DFT results

| Compound | Symmetry | Method | Computed smallest direct gap [eV] |
|---|---|---|---|
| MgLaYO4 | I4mm | HSE | 4.338 |